Simulation summary

Task: estimate the r²SCAN+rVV10 result for K4La3PuTe8 (#166).
Answer: hole mass (in the ab plane) 2.6 m_e and hole mass (along c) 13 m_e

Task: estimate the r2SCAN result for W3NiP4 (#6).
Answer: elastic constant (C46) -22.9 GPa

Task: estimate the r2SCAN result for Y12ScIn3 (#123).
Answer: electrons per atom (filled shells, In 5p) 2.6 and band centre from the Fermi level (filled shells, In 5p) -1.63 eV

Task: estimate the r2SCAN result for orthorhombic MnFeP.
Answer: states at the Fermi level per eV per atom of its element (Mn 3d) 0.16, states at the Fermi level per eV per atom of its element (Fe 3d) 0.30 and states at the Fermi level per eV per atom of its element (P 3p) 0.060

Task: estimate the r2SCAN result for Ca2Sc2CBi2 (#139).
Answer: quadrupole coupling size (Bi) 43.4 MHz and highest NQR line (Bi) 7.24 MHz

Task: estimate the r²SCAN+rVV10 result for Cs2Mn3Te4 (#72).
Answer: mean Bader charge (Cs) 0.78 e, mean Bader charge (Mn) 0.90 e and mean Bader charge (Te) -1.07 e

Task: estimate the r²SCAN+rVV10 result for C11H14ClN3O (#4).
Answer: electrons per atom (filled shells, N 2p) 3.8, band centre from the valence band top (filled shells, N 2p) -6.90 eV, electrons per atom (filled shells, Cl 3p) 5.7 and band centre from the valence band top (filled shells, Cl 3p) -1.58 eV

Q: What does r2SCAN give for La5Sn3I (P63/mcm)?
A: The reflectance (450 nm) is 43 %, the reflectance (550 nm) is 46 %, the reflectance (633 nm) is 44 % and the reflectance (650 nm) is 43 %.

Task: estimate the r²SCAN+rVV10 result for Tl2BaSn2Se4 (#12).
Answer: electrons per atom (filled shells, Tl 6s) 1.9, band centre from the valence band top (filled shells, Tl 6s) -5.58 eV, electrons per atom (filled shells, Tl 6p) 1.0, electrons per atom (filled shells, Ba 5p) 6.0, band centre from the valence band top (filled shells, Ba 5p) -13.52 eV and electrons per atom (filled shells, Sn 5s) 1.6

Task: estimate the r²SCAN+rVV10 result for MnHf3Te8 (#166).
Answer: plasma frequency 2.38 eV, rms Fermi velocity 4.66 ×10⁵ m/s, resistivity times mean free path 43.5 ×10⁻¹⁶ Ω m², lowest plasma frequency 1.33 eV, highest plasma frequency 2.76 eV and resistivity times mean free path along best axis 33.7 ×10⁻¹⁶ Ω m²

Task: estimate the r2SCAN result for YWFe6Co5 (#44).
Answer: mean Bader basin volume (Y) 14.2 Å³, mean Bader basin volume (W) 16.2 Å³, mean Bader basin volume (Fe) 12.4 Å³ and mean Bader basin volume (Co) 13.0 Å³

Q: What does r2SCAN give for Sc8As4PS3 (#166)?
A: The states at the Fermi level per eV per atom of its element (Sc 3d) is 0.55, the states at the Fermi level per eV per atom of its element (As 4s) is 0.003, the states at the Fermi level per eV per atom of its element (As 4p) is 0.080, the states at the Fermi level per eV per atom of its element (P 3p) is 0.066 and the states at the Fermi level per eV per atom of its element (S 3p) is 0.058.